Simulation summary

DFT (LDA) predicts that Sb substituting for Si in high-pressure clinoenstatite (MgSiO3) (space group C2/c) (1 in 12) has a calculated maximum gap around the Fermi energy of 2.591 eV and a calculated occupied-unoccupied gap of 0.310 eV. When undoped MgSiO3 (enstatite, Pbca) is measured, the band gap is 8.8 eV (300 K, normal-incidence specular reflectance).
r²SCAN+D3(BJ) gives aluminum incorporated on the silicon sublattice in TiPdSi (space group Pnma) (1/8 substitution) a substitutional energy of 1.0 eV.
DFT-PBEsol predicts that hafnium incorporated on the tantalum sublattice in TaIrSi (space group Pnma) (25% Hf substitution) has a DOS near EF (about ±0.4 eV) of 0.398 states/eV per atom.
DFT-r2SCAN predicts that calcium incorporated on the rhodium sublattice in Ti2Rh (space group I4/mmm) (20% Ca substitution) has a DOS near EF (about ±0.4 eV) of 0.794 states/eV per atom.